Computed values

When perovskite BaTiO3 with 4 La for Ba and 4 Al for Ti in 8 formula units (one quasi-random cell, stress-free, space group Cc) is calculated with r2SCAN+rVV10 (remark: not checked against measurements), the O-projected weight of the valence band edge is 0.97, the Ti character of the CBM is 0.89 and the O character of the CBM is 0.08.